DFT results

crystal  case  functional  remark  stable charge across the gap of 4H-SiC [e]
O vacancy with added 2 F near the interface of SiO2 on the polar faces of 4H-SiC  5.0 Å into the amorphous SiO2 from interface 1, the Si face (0001) of 4H-SiC against SiO2  r²SCAN  one site in one model; shallow levels aren't counted  0.00